PBEsol predicts that a neutral N vacancy ($\mathrm{V_{N}}$) (site 3 of 3) in Zr$_6$CN$_5$ [#164] (36-atom cell) has a density of states within about 0.4 eV of the Fermi level of 0.294 states/eV per atom.

LDA predicts that H replacing O ($\mathrm{H_{O}}$) (next to 2 Nb) in SrTaNb$_2$O$_6$ [#38] (1 in 18) (remark: doubtful: the average over energy may be far from the value at the Fermi level itself, and can even change the other way) has a density of states within about 0.4 eV of the Fermi level of 0.379 states/eV per atom.

PW91 predicts that N replacing O ($\mathrm{N_{O}}$) (site 2 of 5) in HfWO$_5$ [#6] (20% N) (remark: doubtful) has a density of states within about 0.4 eV of the Fermi level of 0.565 states/eV per atom.

PBE+D3(BJ) gives P [Cmce] a density of states within about 0.4 eV of the Fermi level of 0.074 states/eV per atom.

PBE gives Sb replacing Se ($\mathrm{Sb_{Se}}$) (site 3 of 3) in Cu$_2$SSe [#156] (11.1% Sb) a density of states within about 0.4 eV of the Fermi level of 0.360 states/eV per atom.

PBEsol gives CuAl$_3$ [#12] a density of states within about 0.4 eV of the Fermi level of 0.338 states/eV per atom.

PBE gives Li replacing Ni ($\mathrm{Li_{Ni}}$) in Fe$_3$Co$_2$Ni [#164] (1 in 6) a density of states within about 0.4 eV of the Fermi level of 0.956 states/eV per atom, a spin polarisation near the Fermi level of -68.64 %, a net spin moment of the cell of 73.59 μB and a largest spin moment on one atom of 2.762 μB.

r2SCAN predicts that a neutral C vacancy ($\mathrm{V_{C}}$) in antiperovskite MgCNi$_3$ (35-atom cell) has a density of states within about 0.4 eV of the Fermi level of 0.598 states/eV per atom, a spin polarisation near the Fermi level of -11.99 %, a net spin moment of the cell of 5.231 μB and a largest spin moment on one atom of 0.358 μB.

PBEsol predicts that TiWSn$_4$ [#43] has a density of states within about 0.4 eV of the Fermi level of 0.573 states/eV per atom.

LDA gives Sb replacing As ($\mathrm{Sb_{As}}$) (next to 1 Ga and 3 In) in In$_5$GaN$_3$As$_3$ [#157] (1 in 9) a density of states within about 0.4 eV of the Fermi level of 0.247 states/eV per atom.

r2SCAN gives P replacing O ($\mathrm{P_{O}}$) in rutile-type ruthenia (1 in 16) a density of states within about 0.4 eV of the Fermi level of 0.592 states/eV per atom.

PBEsol gives Hg substituting for Al (site 3 of 3) in D023 ZrAl3 [I4/mmm] (4.17% Hg) a density of states within about 0.4 eV of the Fermi level of 0.272 states/eV per atom.

PBEsol gives HfTaNb2N4 [Pmm2] a density of states within about 0.4 eV of the Fermi level of 0.299 states/eV per atom.

PBE gives Nb replacing Ti ($\mathrm{Nb_{Ti}}$) in TiAu$_4$ [#12] (1 in 6) (remark: doubtful) a density of states within about 0.4 eV of the Fermi level of 0.578 states/eV per atom.

LDA predicts that neutral W on the Mo site ($\mathrm{W_{Mo}}$) (site 2 of 2) in NbWMo$_2$S$_8$ [#25] (24-atom cell) has a density of states within about 0.4 eV of the Fermi level of 0.299 states/eV per atom.

r2SCAN predicts that a neutral Sb vacancy (4-fold site) in LaPd2Sb2 [P4/nmm] (30-atom cell) has a density of states within about 0.4 eV of the Fermi level of 0.430 states/eV per atom.

SCAN predicts that Li substituting for Ni in IrCo2Ni [P3m1] (25% Li) has a density of states within about 0.4 eV of the Fermi level of 0.863 states/eV per atom, a spin polarisation near the Fermi level of -43.24 %, a net spin moment of the cell of 18.87 μB and a largest spin moment on one atom of 2.055 μB.

vdW-DF-cx gives Mg$_2$CuAuF$_6$ [#225] a density of states within about 0.4 eV of the Fermi level of 1.190 states/eV per atom.

LDA predicts that WSiC$_2$ [#156] has a density of states within about 0.4 eV of the Fermi level of 0.296 states/eV per atom.

r2SCAN predicts that Ti$_2$GaAs$_3$ [#187] has a density of states within about 0.4 eV of the Fermi level of 0.415 states/eV per atom.

PBE predicts that a neutral S vacancy ($\mathrm{V_{S}}$) in a sheet of B$_2$S$_2$Te (35-atom cell) has a density of states within about 0.4 eV of the Fermi level of 0.356 states/eV per atom.

PBEsol gives IrCo2CuAl4 [R-3m] (remark: doubtful) a density of states within about 0.4 eV of the Fermi level of 0.465 states/eV per atom.

PBEsol gives Au on a lattice site ($\mathrm{Au_{Ta}}$) in bcc elemental tantalum (1 in 32) a density of states within about 0.4 eV of the Fermi level of 1.132 states/eV per atom.

r2SCAN predicts that Al replacing Si ($\mathrm{Al_{Si}}$) in orthorhombic platinum monosilicide [#62] (1 in 16) has a density of states within about 0.4 eV of the Fermi level of 0.233 states/eV per atom.

r2SCAN gives InTaS2Se2 [P21/c] a density of states within about 0.4 eV of the Fermi level of 0.245 states/eV per atom.

PBE predicts that Nb2VTiN4 [P-3m1] has a density of states within about 0.4 eV of the Fermi level of 0.538 states/eV per atom.

vdW-DF-cx gives neutral N at an interstitial site ($\mathrm{N_{i}}$) in divanadium hydride [#141] (24-atom cell) a density of states within about 0.4 eV of the Fermi level of 0.526 states/eV per atom.

PBE predicts that a neutral Si vacancy ($\mathrm{V_{Si}}$) (site 4 of 4) in Ti$_3$IrSi$_4$ [#6] (32-atom cell) has a density of states within about 0.4 eV of the Fermi level of 0.621 states/eV per atom.

PBE predicts that HfZr2N3 [Immm] has a density of states within about 0.4 eV of the Fermi level of 0.324 states/eV per atom.

rev-vdW-DF2 gives Fe replacing Sn ($\mathrm{Fe_{Sn}}$) in SnPtSe$_4$ [#164] (1 in 4) (remark: doubtful) a density of states within about 0.4 eV of the Fermi level of 0.315 states/eV per atom.

r2SCAN predicts that a neutral H interstitial in LaPb3 [P4/mmm] (under +1% of biaxial strain in the (001) plane, 32-atom cell) has a density of states within about 0.4 eV of the Fermi level of 0.562 states/eV per atom.

PBE+D3(BJ) predicts that Sc replacing Ta ($\mathrm{Sc_{Ta}}$) in TaWS$_2$Se$_2$ [#156] (1 in 4) has a density of states within about 0.4 eV of the Fermi level of 0.271 states/eV per atom.